Calculated properties

tetragonal In₂B₃N₅ [I-4m2] (under an applied pressure of 2 GPa) was studied in hybrid DFT (HSE06) (remark: without LO-TO splitting), where its ω_max(Γ) equals 1079 cm^-1.

Within PET-OMAD-S (machine-learned potential), BaCa4O5 [C2/m] (remark: without LO-TO splitting) is found to have an ω_max(Γ) of 477 cm^-1.